Relaxed structures from a DFT study of a Si dangling bond (backed by three Si) near the interface of SiO2 on Si(001) (model 3)

They can include metastable forms and reference structures, such as a clean host or a free molecule. Learned potentials proposed many of the starting structures, and made any amorphous part.

A reaction's end (H8NO69Si133, net moment 1 μB), relaxed in r2SCAN:
211
Lattice="10.8886 0 0 0 10.8886 0 0.5359 0.1607 30.0152" pbc="T T T"
O 2.829 8.189 0.121
O 8.336 2.707 0.2
Si 4.419 4.119 0.632
Si 1.675 7.1 0.602
Si 3.929 9.313 0.647
Si 1.301 1.298 0.733
Si 7.26 1.583 0.763
Si 9.46 3.751 0.824
Si 9.241 9.184 0.888
Si 7.551 7.521 0.991
Si 2.842 5.424 1.838
Si 8.374 5.522 1.935
Si 2.853 0.053 1.963
Si 5.702 2.794 2.046
Si 0.158 8.211 2.011
Si 5.566 8.259 1.997
Si 8.304 0.02 2.14
Si 0.057 2.617 2.183
Si 4.248 1.41 3.321
Si 1.511 4.094 3.311
Si 4.23 6.774 3.277
Si 7.016 4.192 3.383
Si 9.733 6.803 3.378
Si 1.506 9.587 3.367
Si 6.855 9.607 3.443
Si 9.643 1.305 3.555
Si 2.884 8.169 4.646
Si 2.874 2.753 4.676
Si 0.189 5.439 4.724
Si 5.582 5.484 4.713
Si 8.298 8.183 4.67
Si 5.539 0.082 4.775
Si 8.306 2.78 4.763
Si 0.165 10.861 4.814
Si 1.523 1.395 6.084
Si 6.931 1.428 6.111
Si 4.227 4.109 6.063
Si 9.703 4.101 6.1
Si 1.537 6.83 6.059
Si 6.951 6.845 6.071
Si 4.196 9.54 6.067
Si 9.645 9.505 6.1
Si 2.88 5.473 7.433
Si 8.316 5.465 7.418
Si 0.145 8.157 7.425
Si 5.58 8.204 7.427
Si 2.853 10.903 7.434
Si 8.302 10.919 7.433
Si 0.157 2.733 7.455
Si 5.575 2.771 7.452
Si 4.213 1.391 8.777
Si 9.667 1.376 8.816
Si 1.524 4.098 8.795
Si 6.96 4.116 8.802
Si 4.236 6.837 8.809
Si 9.681 6.803 8.787
Si 1.484 9.539 8.789
Si 6.93 9.568 8.796
Si 5.56 0.057 10.143
Si 11.039 5.438 10.144
Si 8.301 8.171 10.108
Si 2.884 2.742 10.16
Si 8.302 2.747 10.178
Si 5.609 5.473 10.164
Si 2.853 8.199 10.16
Si 11.027 10.89 10.166
Si 1.526 1.368 11.507
Si 6.889 1.412 11.533
Si 4.258 4.103 11.527
Si 9.689 4.101 11.534
Si 1.512 6.786 11.504
Si 6.974 6.832 11.522
Si 9.634 9.51 11.484
Si 4.202 9.602 11.511
Si 10.969 8.099 12.818
Si 5.589 8.236 12.806
Si 8.223 10.856 12.8
Si 11.067 2.72 12.853
Si 2.917 5.464 12.88
Si 8.333 5.466 12.909
Si 2.86 10.938 12.937
Si 5.574 2.786 12.975
Si 9.605 1.324 14.062
Si 1.439 9.446 14.115
Si 1.573 4.067 14.219
Si 4.289 6.904 14.195
Si 6.896 9.537 14.248
Si 6.98 4.17 14.333
Si 9.673 6.803 14.322
Si 4.212 1.422 14.373
Si 10.892 10.759 15.376
Si 8.385 2.686 15.527
Si 2.82 8.186 15.51
Si 11.11 5.4 15.583
Si 5.772 5.767 15.64
Si 8.273 8.206 15.635
Si 5.589 10.913 15.671
Si 3.055 2.984 15.751
O 1.078 0.894 16.081
Si 10.119 3.656 16.778
Si 7.274 1.16 16.921
Si 4.225 4.641 16.859
Si 1.798 6.572 16.882
Si 4.007 9.639 16.882
Si 9.413 9.769 16.902
Si 0.831 2.014 17.224
O 2.345 2.613 17.246
Si 6.919 7.138 17.244
O 3.023 5.622 17.423
O 8.356 10.918 17.438
H 3.102 10.567 17.617
O 5.017 4.019 18.141
H 9.721 4.029 18.149
O 6.755 2.001 18.226
O 1.08 7.217 18.197
O 9.996 9.006 18.239
Si 5.379 8.534 18.372
O 11.2 1.206 18.532
Si 6.311 3.411 18.88
O 7.557 4.459 18.913
O 9.562 6.442 18.947
Si 10.622 7.68 18.944
Si 7.984 6.029 19.118
O 5.991 9.812 19.236
O 4.772 7.511 19.522
Si 10.913 1.222 20.115
O 5.839 3.125 20.386
O 11.048 8.111 20.448
O 9.322 1.156 20.478
O 0.653 2.591 20.667
O 7.717 6.33 20.714
Si 5.649 10.39 20.714
O 0.697 10.764 20.737
O 4.664 0.781 20.754
O 3.248 2.945 21.014
Si 4.561 7.656 21.126
Si 4.715 2.332 21.223
O 1.579 4.952 21.385
Si 10.936 9.425 21.382
O 7.033 10.876 21.371
O 3.035 7.251 21.478
O 4.918 9.19 21.536
Si 8.594 0.234 21.605
Si 1.77 3.332 21.555
O 9.354 9.694 21.639
O 5.511 6.667 21.978
Si 7.011 6.101 22.157
Si 2.319 6.059 22.302
O 6.998 4.541 22.623
O 5.213 2.508 22.761
O 0.79 9.162 22.787
O 8.752 0.954 23.039
O 1.501 2.819 23.063
O 3.457 5.222 23.099
O 1.331 6.679 23.417
O 7.712 6.951 23.356
Si 6.212 3.486 23.581
H 1.981 3.21 23.8
Si 0.668 8.052 23.948
O 10.018 7.752 24.266
O 7.212 2.546 24.441
Si 8.091 1.187 24.482
O 5.35 4.359 24.642
Si 3.916 5.091 24.629
Si 8.586 7.199 24.689
O 7.181 10.775 24.894
O 2.765 4.162 25.304
O 4.026 6.549 25.309
O 1.368 8.589 25.285
O 9.313 1.387 25.521
O 8.75 5.786 25.491
O 7.941 8.326 25.686
O 5.428 8.809 25.716
Si 6.874 9.538 25.899
H 2.804 10.582 25.904
O 0.754 2.658 26.141
Si 4.526 7.632 26.398
Si 2.128 9.403 26.455
Si 10.162 2.183 26.632
Si 2.021 3.549 26.602
O 9.356 3.562 26.963
Si 8.981 5.131 26.952
O 3.246 8.366 27.06
O 3.08 2.597 27.362
O 5.272 4.083 27.373
O 6.938 10.161 27.409
O 1.596 4.796 27.53
O 5.408 6.789 27.492
O 1.062 9.888 27.575
O 5.332 1.392 27.745
O 10.138 6.001 27.722
O 7.589 5.325 27.772
O 10.354 1.146 27.865
Si 4.539 2.773 28.023
Si 5.989 5.369 28.046
Si 6.158 0.211 28.498
Si 0.576 5.513 28.56
H 8.039 6.909 28.642
Si 11.031 10.745 28.599
H 8.362 8.524 28.737
H 6.813 7.973 28.881
N 7.782 7.771 29.123
O 1.372 6.715 29.287
O 9.917 9.744 29.257
O 5.157 10.111 29.3
O 7.222 0.926 29.469
O 4.429 3.111 29.597
O 10.941 4.404 29.594
O 5.783 5.34 29.654
H 2.35 2.417 29.766
O 0.994 0.345 29.87

A reaction's end (H8NO69Si133, net moment 1 μB), relaxed in r2SCAN:
211
Lattice="10.8886 0 0 0 10.8886 0 0.5359 0.1607 30.0152" pbc="T T T"
O 2.846 8.189 0.128
O 8.353 2.684 0.214
H 9.197 7.482 0.261
Si 4.439 4.098 0.626
Si 1.703 7.085 0.59
Si 3.94 9.324 0.632
Si 1.319 1.322 0.728
Si 7.277 1.548 0.74
Si 9.294 9.051 0.749
Si 9.455 3.759 0.816
Si 7.432 7.404 0.81
Si 2.847 5.394 1.838
Si 8.329 5.505 1.929
Si 2.854 0.054 1.968
Si 5.719 2.766 2.048
Si 0.194 8.203 2.002
Si 5.542 8.22 1.996
Si 8.303 10.815 2.071
Si 0.039 2.607 2.184
Si 4.256 1.398 3.325
Si 1.496 4.084 3.311
Si 4.21 6.753 3.285
Si 9.711 6.808 3.336
Si 7.01 4.169 3.395
Si 1.507 9.585 3.373
Si 6.848 9.572 3.414
Si 9.619 1.252 3.511
Si 2.87 2.745 4.685
Si 0.164 5.441 4.711
Si 5.574 5.466 4.722
Si 2.87 8.153 4.665
Si 8.293 8.171 4.681
Si 5.55 0.055 4.77
Si 8.303 2.737 4.763
Si 0.152 10.853 4.814
Si 1.515 1.382 6.085
Si 6.926 1.402 6.119
Si 4.221 4.097 6.075
Si 9.697 4.081 6.091
Si 1.513 6.816 6.066
Si 6.945 6.827 6.077
Si 4.198 9.524 6.071
Si 9.641 9.496 6.108
Si 8.31 5.444 7.424
Si 2.868 5.462 7.442
Si 0.134 8.147 7.441
Si 5.579 8.189 7.439
Si 2.849 10.889 7.438
Si 0.155 2.724 7.461
Si 5.569 2.754 7.461
Si 8.299 10.903 7.451
Si 4.206 1.376 8.786
Si 9.665 1.367 8.825
Si 1.518 4.085 8.807
Si 6.954 4.102 8.811
Si 4.229 6.824 8.818
Si 9.673 6.786 8.796
Si 1.481 9.528 8.798
Si 6.925 9.554 8.81
Si 8.296 8.155 10.121
Si 2.88 2.731 10.171
Si 8.299 2.736 10.188
Si 11.035 5.427 10.156
Si 5.603 5.461 10.173
Si 2.85 8.189 10.171
Si 5.554 10.934 10.154
Si 11.026 10.881 10.176
Si 1.524 1.358 11.519
Si 6.885 1.403 11.542
Si 4.254 4.092 11.537
Si 9.685 4.091 11.546
Si 1.509 6.776 11.514
Si 6.968 6.819 11.534
Si 9.632 9.499 11.491
Si 4.198 9.591 11.522
Si 10.967 8.09 12.827
Si 5.586 8.226 12.817
Si 8.22 10.846 12.806
Si 11.065 2.712 12.864
Si 2.915 5.455 12.89
Si 8.329 5.457 12.92
Si 2.858 10.928 12.948
Si 5.573 2.778 12.985
Si 9.601 1.315 14.068
Si 1.437 9.436 14.125
Si 1.571 4.06 14.229
Si 4.287 6.895 14.205
Si 6.978 4.163 14.345
Si 9.671 6.796 14.331
Si 6.895 9.53 14.256
Si 4.212 1.415 14.38
Si 10.892 10.755 15.382
Si 8.386 2.679 15.534
Si 2.821 8.178 15.519
Si 11.109 5.395 15.593
Si 8.274 8.202 15.642
Si 5.773 5.764 15.652
Si 5.589 10.908 15.679
Si 3.058 2.979 15.758
O 1.079 0.897 16.072
Si 10.119 3.649 16.786
Si 7.274 1.155 16.929
Si 4.226 4.635 16.869
Si 1.798 6.567 16.892
Si 4.006 9.635 16.889
Si 9.415 9.766 16.91
Si 0.833 2.008 17.227
O 2.348 2.606 17.25
Si 6.921 7.138 17.252
O 3.021 5.614 17.43
O 8.355 10.913 17.442
H 3.097 10.566 17.615
O 5.019 4.013 18.149
O 6.757 1.999 18.23
H 9.72 4.021 18.156
O 1.082 7.216 18.203
O 9.998 9.002 18.243
Si 5.382 8.538 18.38
O 11.203 1.191 18.525
Si 6.316 3.409 18.889
O 7.56 4.46 18.911
O 9.566 6.438 18.944
Si 10.623 7.678 18.953
Si 7.988 6.028 19.125
O 5.993 9.817 19.237
O 4.775 7.512 19.523
Si 10.925 1.216 20.113
O 5.85 3.123 20.394
O 9.335 1.152 20.473
O 11.047 8.111 20.453
O 0.671 2.587 20.651
O 7.722 6.334 20.715
Si 5.661 10.39 20.723
O 0.713 10.76 20.731
O 4.68 0.782 20.767
O 3.26 2.942 21.015
Si 4.565 7.655 21.129
Si 4.726 2.333 21.237
O 1.59 4.95 21.373
Si 10.953 9.427 21.39
O 7.051 10.867 21.369
O 3.039 7.25 21.475
O 4.927 9.187 21.537
Si 8.609 0.241 21.613
Si 1.781 3.331 21.55
O 9.375 9.704 21.659
O 5.515 6.662 21.973
Si 7.017 6.106 22.162
Si 2.328 6.053 22.298
O 7.009 4.545 22.619
O 5.223 2.516 22.772
O 0.824 9.16 22.782
O 8.761 0.984 23.032
O 1.503 2.818 23.054
O 3.466 5.214 23.09
O 1.337 6.671 23.411
O 7.71 6.961 23.355
Si 6.224 3.499 23.59
H 1.973 3.208 23.798
Si 0.678 8.046 23.94
O 10.022 7.758 24.225
O 7.226 2.565 24.447
Si 8.104 1.206 24.482
O 5.364 4.38 24.643
Si 3.927 5.107 24.625
Si 8.594 7.217 24.686
O 7.194 10.792 24.872
O 2.782 4.176 25.304
O 4.02 6.577 25.276
O 1.364 8.575 25.286
O 9.328 1.407 25.518
O 8.76 5.819 25.501
O 7.966 8.361 25.666
O 5.446 8.809 25.671
H 2.82 10.583 25.806
Si 6.88 9.553 25.876
O 0.787 2.659 26.106
Si 4.54 7.646 26.374
Si 2.151 9.426 26.411
Si 10.189 2.219 26.611
Si 2.037 3.558 26.596
O 9.414 3.605 26.946
Si 8.983 5.167 26.968
O 3.269 8.404 27.035
O 3.09 2.616 27.375
O 5.254 4.148 27.411
O 6.911 10.185 27.377
O 1.591 4.791 27.53
O 5.391 6.803 27.474
O 1.107 9.953 27.532
O 5.347 1.427 27.716
O 10.155 6.033 27.722
O 7.59 5.259 27.76
O 10.388 1.2 27.859
Si 4.56 2.809 28.014
Si 6.027 5.431 28.077
Si 6.153 0.231 28.466
H 8.261 7.89 28.473
Si 0.577 5.527 28.55
Si 11.074 10.793 28.563
H 6.687 8.195 28.93
N 7.552 7.743 29.177
O 9.965 9.8 29.212
O 1.408 6.711 29.278
O 5.141 10.16 29.299
O 7.221 0.942 29.439
O 4.463 3.078 29.609
O 10.943 4.431 29.608
O 5.772 5.348 29.684
O 1.061 0.377 29.828
H 2.38 2.486 29.816

A reaction's end (H8NO69Si133, net moment 1 μB), relaxed in r2SCAN:
211
Lattice="10.8886 0 0 0 10.8886 0 0.5359 0.1607 30.0152" pbc="T T T"
O 2.829 8.188 0.121
O 8.336 2.706 0.202
Si 4.419 4.118 0.633
Si 1.676 7.099 0.603
Si 3.928 9.312 0.647
Si 1.301 1.296 0.734
Si 7.26 1.581 0.764
Si 9.46 3.749 0.826
Si 9.242 9.184 0.89
Si 7.551 7.52 0.993
Si 2.842 5.423 1.839
Si 8.374 5.521 1.937
Si 2.853 0.051 1.964
Si 5.702 2.793 2.047
Si 0.159 8.21 2.012
Si 5.565 8.258 1.998
Si 8.304 0.019 2.141
Si 0.057 2.615 2.185
Si 4.248 1.409 3.322
Si 1.512 4.093 3.311
Si 4.23 6.773 3.278
Si 7.016 4.191 3.384
Si 9.734 6.802 3.38
Si 1.506 9.586 3.369
Si 6.855 9.606 3.444
Si 9.644 1.304 3.557
Si 2.884 8.168 4.647
Si 2.874 2.752 4.677
Si 0.189 5.438 4.725
Si 5.582 5.483 4.714
Si 8.298 8.181 4.671
Si 5.539 0.081 4.776
Si 8.306 2.779 4.764
Si 0.165 10.859 4.816
Si 1.524 1.393 6.085
Si 6.931 1.426 6.111
Si 4.227 4.107 6.064
Si 9.703 4.1 6.101
Si 1.538 6.829 6.06
Si 6.951 6.844 6.072
Si 4.196 9.538 6.068
Si 9.646 9.504 6.101
Si 2.881 5.471 7.433
Si 8.316 5.464 7.419
Si 0.146 8.156 7.425
Si 5.58 8.203 7.428
Si 2.853 10.902 7.435
Si 8.302 10.917 7.434
Si 0.158 2.732 7.455
Si 5.575 2.77 7.452
Si 4.214 1.389 8.778
Si 9.668 1.375 8.816
Si 1.524 4.096 8.796
Si 6.961 4.115 8.802
Si 4.236 6.835 8.809
Si 9.682 6.802 8.788
Si 1.485 9.538 8.79
Si 6.93 9.567 8.796
Si 5.56 0.056 10.144
Si 11.04 5.436 10.145
Si 8.301 8.169 10.109
Si 2.884 2.741 10.161
Si 8.303 2.746 10.178
Si 5.609 5.471 10.164
Si 2.854 8.198 10.161
Si 11.028 10.889 10.167
Si 1.527 1.367 11.508
Si 6.89 1.411 11.534
Si 4.258 4.102 11.527
Si 9.689 4.1 11.535
Si 1.513 6.785 11.505
Si 6.975 6.83 11.523
Si 9.634 9.508 11.484
Si 4.202 9.6 11.511
Si 10.969 8.097 12.818
Si 5.59 8.234 12.806
Si 8.223 10.855 12.8
Si 11.068 2.719 12.854
Si 2.917 5.462 12.881
Si 8.333 5.465 12.909
Si 2.861 10.936 12.937
Si 5.574 2.784 12.976
Si 9.606 1.322 14.062
Si 1.439 9.444 14.116
Si 1.573 4.066 14.22
Si 4.289 6.903 14.195
Si 6.896 9.536 14.248
Si 6.98 4.169 14.334
Si 9.674 6.802 14.322
Si 4.213 1.421 14.373
Si 10.892 10.758 15.376
Si 8.386 2.685 15.527
Si 2.82 8.184 15.511
Si 11.111 5.399 15.584
Si 5.772 5.766 15.641
Si 8.273 8.205 15.636
Si 5.59 10.912 15.672
Si 3.056 2.983 15.752
O 1.078 0.892 16.082
Si 10.119 3.655 16.778
Si 7.274 1.158 16.921
Si 4.225 4.639 16.859
Si 1.799 6.571 16.882
Si 4.007 9.638 16.883
Si 9.414 9.768 16.902
Si 0.831 2.013 17.225
O 2.346 2.612 17.246
Si 6.919 7.137 17.244
O 3.023 5.62 17.424
O 8.356 10.917 17.438
H 3.102 10.566 17.618
O 5.018 4.018 18.142
H 9.722 4.029 18.149
O 6.755 1.999 18.226
O 1.081 7.215 18.198
O 9.997 9.005 18.239
Si 5.38 8.533 18.372
O 11.2 1.205 18.532
Si 6.312 3.41 18.88
O 7.558 4.458 18.913
O 9.563 6.441 18.947
Si 10.622 7.679 18.945
Si 7.985 6.027 19.118
O 5.991 9.811 19.237
O 4.773 7.51 19.523
Si 10.913 1.222 20.115
O 5.84 3.123 20.386
O 11.049 8.11 20.448
O 9.322 1.156 20.479
O 0.654 2.59 20.668
O 7.717 6.329 20.713
Si 5.649 10.39 20.714
O 0.697 10.764 20.737
O 4.664 0.78 20.754
O 3.249 2.946 21.013
Si 4.562 7.656 21.127
Si 4.715 2.331 21.222
O 1.579 4.952 21.387
Si 10.936 9.425 21.382
O 7.033 10.876 21.371
O 3.036 7.25 21.479
O 4.918 9.19 21.537
Si 8.594 0.233 21.605
Si 1.771 3.332 21.555
O 9.353 9.693 21.637
O 5.512 6.667 21.98
Si 7.012 6.101 22.157
Si 2.32 6.058 22.303
O 6.998 4.541 22.623
O 5.212 2.507 22.76
O 0.789 9.162 22.787
O 8.752 0.951 23.039
O 1.504 2.817 23.062
O 3.458 5.221 23.1
O 1.332 6.68 23.418
O 7.714 6.95 23.355
Si 6.212 3.485 23.581
H 1.983 3.209 23.8
Si 0.669 8.052 23.949
O 10.02 7.751 24.269
O 7.212 2.545 24.44
Si 8.09 1.186 24.482
O 5.35 4.358 24.643
Si 3.917 5.089 24.63
Si 8.586 7.198 24.69
O 7.181 10.774 24.894
O 2.765 4.161 25.305
O 4.027 6.547 25.31
O 1.371 8.591 25.284
O 9.313 1.386 25.521
O 8.749 5.785 25.492
O 7.94 8.325 25.685
O 5.427 8.808 25.717
Si 6.873 9.538 25.899
H 2.806 10.582 25.908
O 0.753 2.656 26.143
Si 4.526 7.632 26.399
Si 2.129 9.403 26.457
Si 10.161 2.182 26.633
Si 2.021 3.548 26.603
O 9.355 3.561 26.964
Si 8.981 5.13 26.953
O 3.245 8.364 27.062
O 3.08 2.596 27.363
O 5.271 4.084 27.374
O 6.938 10.161 27.41
O 1.596 4.795 27.531
O 5.408 6.789 27.493
O 1.061 9.887 27.576
O 5.333 1.392 27.746
O 10.138 5.999 27.723
O 7.588 5.324 27.773
O 10.353 1.144 27.865
Si 4.54 2.773 28.024
Si 5.989 5.369 28.047
Si 6.158 0.21 28.499
Si 0.576 5.511 28.561
H 8.039 6.911 28.644
Si 11.031 10.744 28.6
H 8.365 8.526 28.741
H 6.814 7.976 28.881
N 7.782 7.773 29.125
O 1.372 6.713 29.288
O 9.917 9.742 29.259
O 5.158 10.11 29.301
O 7.223 0.924 29.47
O 4.43 3.111 29.598
O 10.941 4.402 29.596
O 5.783 5.34 29.655
H 2.351 2.415 29.767
O 0.994 0.345 29.871

A reaction's end (H8NO69Si133, net moment 1 μB), relaxed in r2SCAN:
211
Lattice="10.8886 0 0 0 10.8886 0 0.5359 0.1607 30.0152" pbc="T T T"
O 2.781 8.224 0.117
O 8.316 2.736 0.212
H 7.463 9.299 0.53
Si 4.401 4.125 0.625
Si 1.629 7.123 0.561
Si 3.901 9.344 0.605
Si 1.294 1.329 0.729
Si 7.235 1.611 0.755
Si 9.435 3.783 0.825
Si 7.4 7.427 0.781
Si 9.079 9.244 0.767
Si 2.807 5.44 1.821
Si 8.318 5.523 1.946
Si 5.536 8.246 1.944
Si 2.825 0.059 1.966
Si 0.066 8.221 1.95
Si 8.299 0.068 2.14
Si 5.67 2.802 2.057
Si 10.921 2.636 2.187
Si 4.231 1.402 3.323
Si 1.489 4.112 3.306
Si 4.204 6.781 3.257
Si 1.445 9.581 3.329
Si 6.989 4.181 3.398
Si 9.7 6.806 3.357
Si 6.859 9.583 3.389
Si 9.634 1.325 3.57
Si 2.841 8.173 4.632
Si 2.856 2.758 4.682
Si 0.157 5.454 4.721
Si 5.556 5.49 4.712
Si 8.279 8.185 4.684
Si 5.538 0.055 4.753
Si 8.282 2.779 4.793
Si 0.148 10.86 4.818
Si 1.508 1.394 6.086
Si 6.91 1.405 6.115
Si 4.21 4.112 6.068
Si 9.684 4.11 6.109
Si 1.512 6.833 6.059
Si 6.927 6.843 6.076
Si 4.175 9.536 6.054
Si 9.629 9.51 6.108
Si 2.86 5.474 7.439
Si 8.295 5.469 7.432
Si 5.557 8.203 7.431
Si 11.018 8.161 7.436
Si 2.843 10.904 7.436
Si 0.141 2.734 7.461
Si 5.557 2.764 7.454
Si 8.285 10.913 7.451
Si 4.198 1.39 8.785
Si 9.652 1.376 8.825
Si 1.507 4.097 8.803
Si 6.943 4.111 8.807
Si 4.218 6.835 8.816
Si 9.666 6.805 8.797
Si 1.473 9.541 8.795
Si 6.908 9.564 8.806
Si 8.284 8.17 10.119
Si 5.544 0.058 10.153
Si 2.869 2.743 10.169
Si 8.288 2.747 10.187
Si 11.024 5.438 10.153
Si 5.593 5.47 10.17
Si 2.839 8.2 10.169
Si 11.015 10.891 10.174
Si 1.514 1.368 11.516
Si 6.876 1.412 11.542
Si 4.244 4.102 11.535
Si 9.676 4.101 11.544
Si 1.499 6.786 11.512
Si 6.96 6.828 11.53
Si 9.621 9.51 11.491
Si 4.189 9.601 11.52
Si 10.956 8.098 12.825
Si 5.579 8.235 12.813
Si 8.211 10.857 12.807
Si 11.056 2.72 12.862
Si 2.905 5.464 12.888
Si 8.321 5.466 12.919
Si 2.848 10.937 12.946
Si 5.563 2.786 12.984
Si 9.594 1.323 14.069
Si 1.427 9.444 14.121
Si 1.563 4.067 14.227
Si 4.281 6.902 14.201
Si 6.97 4.169 14.344
Si 9.663 6.803 14.33
Si 6.886 9.537 14.255
Si 4.204 1.421 14.379
Si 10.884 10.761 15.382
Si 8.378 2.686 15.535
Si 2.812 8.184 15.513
Si 11.1 5.399 15.591
Si 5.766 5.769 15.649
Si 8.266 8.209 15.642
Si 5.58 10.912 15.679
Si 3.051 2.986 15.755
O 1.073 0.9 16.074
Si 10.114 3.652 16.787
Si 7.265 1.16 16.929
Si 4.221 4.641 16.868
Si 1.792 6.572 16.885
Si 3.996 9.637 16.886
Si 9.408 9.771 16.911
Si 0.83 2.012 17.229
O 2.344 2.613 17.247
Si 6.914 7.142 17.251
O 3.016 5.62 17.425
O 8.348 10.919 17.442
H 3.088 10.567 17.615
O 5.012 4.019 18.149
O 6.748 2.004 18.229
H 9.716 4.025 18.157
O 1.078 7.224 18.195
O 9.992 9.007 18.243
Si 5.37 8.535 18.378
O 11.208 1.196 18.531
Si 6.31 3.415 18.887
O 7.555 4.464 18.905
O 9.563 6.442 18.937
Si 10.62 7.681 18.949
Si 7.986 6.031 19.122
O 5.979 9.818 19.23
O 4.768 7.51 19.524
Si 10.931 1.215 20.119
O 5.85 3.13 20.394
O 11.051 8.108 20.449
O 9.34 1.149 20.475
O 0.679 2.583 20.663
O 7.725 6.334 20.713
Si 5.657 10.389 20.718
O 0.716 10.755 20.733
O 4.683 0.785 20.77
O 3.268 2.945 21.034
Si 4.565 7.653 21.132
Si 4.736 2.335 21.244
O 1.594 4.945 21.396
Si 10.954 9.421 21.389
O 7.053 10.859 21.355
O 3.042 7.244 21.486
O 4.924 9.187 21.535
Si 8.608 0.231 21.605
Si 1.786 3.326 21.566
O 9.375 9.695 21.649
O 5.521 6.664 21.973
Si 7.023 6.11 22.164
Si 2.336 6.049 22.318
O 7.019 4.55 22.627
O 5.248 2.51 22.775
O 0.819 9.152 22.784
O 8.752 0.965 23.028
O 1.508 2.807 23.068
O 3.478 5.215 23.108
O 7.719 6.974 23.35
O 1.345 6.67 23.428
Si 6.243 3.497 23.596
H 1.984 3.191 23.811
Si 0.682 8.047 23.951
O 10.028 7.757 24.249
Si 8.11 1.192 24.482
O 7.252 2.566 24.451
Si 3.944 5.097 24.642
O 5.378 4.367 24.654
Si 8.593 7.218 24.689
O 7.188 10.796 24.896
O 2.797 4.162 25.312
O 4.041 6.566 25.295
O 1.374 8.586 25.289
O 9.352 1.362 25.501
O 8.749 5.806 25.483
O 7.961 8.357 25.673
O 5.443 8.821 25.68
H 2.843 10.577 25.829
Si 6.881 9.553 25.897
O 0.817 2.606 26.083
Si 4.557 7.644 26.387
Si 2.17 9.418 26.424
Si 10.218 2.174 26.587
Si 2.04 3.532 26.591
O 9.455 3.568 26.897
Si 8.966 5.107 26.928
O 3.276 8.387 27.045
O 3.083 2.598 27.39
O 5.179 4.2 27.431
O 6.91 10.178 27.409
O 1.554 4.764 27.511
O 5.433 6.826 27.48
O 1.133 9.939 27.553
O 5.377 1.469 27.713
O 7.56 5.11 27.694
O 10.108 5.994 27.718
O 10.399 1.171 27.85
Si 4.551 2.83 28.025
Si 6.038 5.445 28.089
Si 6.144 0.255 28.476
Si 0.553 5.508 28.532
H 8.596 7.226 28.598
Si 11.077 10.767 28.569
H 7.328 8.249 28.657
N 7.731 7.424 29.087
O 1.363 6.719 29.241
O 9.972 9.755 29.195
O 5.092 10.207 29.284
O 7.205 0.955 29.469
O 4.445 3.081 29.623
O 10.937 4.436 29.619
O 5.775 5.348 29.695
H 2.345 2.478 29.795
O 1.019 0.373 29.857
